DFT results

cubic tricopper silicide (Fm-3m) | GGA-PBE | atomic volume: 12.3 Å³ per atom